compound & symmetry & case & functional & remark & result & experimental value \\
\hline
alpha-Li3N & - & - & r2SCAN+D4 & - & calculated band gap 1.5 eV & band gap = 2.2 eV (300 K) \\
Ag2HgSiS4 & Pmn2_1 & (001) plane strained biaxially by -3% & PBE0 & - & calculated band gap 2.4 eV & - \\
C2H6Zn & P2_1/c & under 1 GPa pressure & B3LYP & - & calculated direct band gap 6.038 eV & - \\
InGa4P2As3 & Imm2 & uniaxially strained by -2% along [010] & SG4 & - & harmonic mean of the directional hole effective masses 0.296 m₀ & - \\
NaMnPO5 & P-1 & shear strain of +4.5% between the [001] and [010] directions & PBEsol+U & - & magnetic moment per atom 0.0 μ_B/atom & - \\
Cu4Sn & R-3m & - & LDA & - & DOS near E_F (about ±0.2 eV) 0.281 states/eV per atom & - \\
GdCoGe3 & I4mm & - & HSE06 & without LO-TO splitting & highest optical phonon frequency at Γ 310 1/cm & - \\
Mn2O3 & R-3 & (0001) plane strained biaxially by -1% & SevenNet-l3i5 (machine-learned potential) & doubtful & energy relative to the unstrained structure 1.122 meV per atom; mean biaxial stress (tension positive) -2.524 GPa & - \\
Ni6Mn5Fe & C2/m & - & HSE06 & doubtful: it relaxed to a cell whose proportions differ from the given one's by over 8% & magnetic moment per atom 2.4 μ_B/atom & - \\
HfZrNbN2 & R3m & - & r²SCAN & - & a-axis lattice constant 3.187 angstrom; c-axis lattice parameter 23.00 angstrom; density ρ 9.618 g/cm3; ⟨d_NN⟩ 2.234 angstrom & - \\
CH4 & I-43m & under 1 GPa pressure & mBEEF & - & CBM effective mass 0.64 m₀ & - \\
MgHg2ZnTe4 & R3m & - & TM & doubtful: it includes the strain energy of another functional's geometry & formation energy -0.3 eV per atom & - \\
Nb5Ni & Cmmm & uniaxially strained by -2% along [001] & PBEsol+DMFT & - & highest long-lived on-site d-electron moment in the paramagnetic (PM) phase 0.139 μB; largest equal-time local magnetic moment of any d shell 1.749 μB; mass enhancement m*/m 1.171 & - \\
BeHg3S4 & P-43m & biaxially strained by +2.4% in the (001) plane, cell otherwise fixed & PBEsol & doubtful & harmonic mean of the directional hole effective masses 0.916 m₀ & - \\
SrCaB4C4 & P4/nbm & - & HSE06 & - & calculated band gap 0.9 eV & - \\
VCu2Ge & I4/mmm & - & LDA & - & volume per atom 12 A^3/atom & - \\